Rb3Hg2ZnF9 (P-3m1) was studied in HSE, where its calculated E_g (direct) equals 3.56 eV, its calculated electronic band gap E_g with SOC included equals 3.08 eV and its calculated minimum direct band gap with spin-orbit coupling equals 3.46 eV.
Within r²SCAN, Sc7CCl12 (R3) is found to have a magnetization M of 0.05 μ_B/atom.
Within r²SCAN, CeAuSiH (P-3m1) is found to have a magnetization M of 0.00 μ_B/atom.
Within r²SCAN+rVV10, NbOCl3 (niobium oxide trichloride) (P42/mnm) is found to have a formation energy relative to the convex hull of 5 meV/atom, a cohesion energy of 4.69 eV/atom and a theoretical density of 3.17 g/cm³. When it is measured, the density is 3.05 g/cm³.